With GGA-PBEsol, we obtain for Rb2AuAgTe2 in C2/m (remark: without LO-TO splitting) an ω_max(Γ) of 225 cm-1.
Calculations on Pd6Cu2AgZn3 in P-1 with SG4 yield a formation energy of -0.3 eV/atom.
Calculations on B20 cobalt monogermanide in P2_13 with DFT-LDA (remark: without LO-TO splitting) yield an ω_max(Γ) of 310 cm-1.
Calculations on Ba2CuAu in P6_3/mmc (under uniaxial strain of +1.5% in the [1-100] direction) with CHGNet 0.3.0 (machine-learned potential) yield an atomic volume of 39 Å³ per atom.
With r2SCANh, we obtain for Cs2PtH2 in I4/mmm a computed band-gap energy of 2.4 eV.
Measurements on Ca2Ta2O7 (Fd-3m) find a = 10.42 Å (pyrochlore). Calculations on cubic pyrochlore calcium pyrotantalate with r²SCAN yield a length of lattice vector a of 10.43 Å, a mass density of 6.483 g/cm^3, an average nearest-neighbor distance ⟨d_NN⟩ of 2.051 Å, a shortest O nearest-neighbour distance of 1.974 Å and a distance from O to its farthest first-shell neighbor of 2.259 Å.
With optB88-vdW, we obtain for Sr2Pd2SbAs in C2/m (remark: doubtful) an average DOS within approximately ±0.4 eV of the Fermi level of 0.689 states/eV per atom.
With PET-OMat-S (machine-learned potential), we obtain for Sr2Mn2OSe2F2 in I4/mmm (under 12 GPa) (remark: without LO-TO splitting) an ω_max(Γ) of 522 cm-1.
Calculations on KLiGeF6 in P312 with PET-MAD-S 1.6 (machine-learned potential) yield a lowest optical phonon frequency at Γ (imaginary shown as negative) of 94.04 cm-1.
Calculations on Ge3Sn in C2/m with PET-OMAD-S (machine-learned potential) yield a formation energy of 0.0 eV/atom.
With GGA-PBEsol, we obtain for Ag2In2SeS3 in Pm an atomic volume of 25 Å³ per atom.
With PET-OMAD-S (machine-learned potential), we obtain for AgSO4 in P-1 (+1.5% biaxial strain in the (010) plane) an atomic volume of 14 Å³ per atom.